DFT results

In₃GaAs₄ (R3m, No. 160), Sb incorporated on the As sublattice (site 4 of 4), 1 of 16 replaced by LDA (remark: doubtful: it includes the strain energy of another functional's geometry) -> substitutional energy 0.54 eV
InGaSb2 (P3m1), Ge substituting for Sb (site 5 of 6), 1 in 18 by MACE-MPA-0 (machine-learned potential) -> substitutional energy 0.47 eV
La₂O₃ (C2/m, No. 12), N incorporated on the O sublattice (4-fold site), -2.4% (10-10) epitaxial strain, dopant fraction 1/24 by LDA -> substitutional energy 5.84 eV
Sn₃Ge₄Si₃ (Cm, No. 8), Al incorporated on the Si sublattice (site 2 of 3), 1 of 9 replaced by r²SCAN (remark: doubtful: the k-mesh, or the interpolation on it, may be too coarse) -> substitutional energy 0.16 eV
BiCuSeO (P4/nmm, No. 129), As incorporated on the Se sublattice, 1 of 8 replaced by PBE -> substitutional energy 0.95 eV
alpha-Ge₃N₄, O incorporated on the N sublattice (site 1 of 4), 1 of 16 replaced by PBEsol -> substitutional energy -0.44 eV
S (P3₂21, No. 154), substitutional Sb impurity, 1 of 27 replaced by PBE -> substitutional energy 0.43 eV
C15 CaNi2 (Fd-3m), Hf substituting for Ca, 1 in 8 by PET-MAD-S 1.6 (machine-learned potential) -> substitutional energy -0.94 eV